Computed values

Task: estimate the r²SCAN result for LaCu11Al (#12).
Answer: lanthanum electric field gradient (Vzz) -5.52 ×10²¹ V/m², η of the EFG at La 0.60, unsigned quadrupole coupling constant (QCC) of La 27.5 MHz, highest La NQR frequency 5.67 MHz, aluminum electric field gradient (Vzz) -1.46 ×10²¹ V/m² and η of the EFG at Al 0.84